DFT results

[HSE06 hybrid DFT] NbMoSi4 (space group C2/m): average DOS within approximately ±0.2 eV of the Fermi level = 0.226 states/eV per atom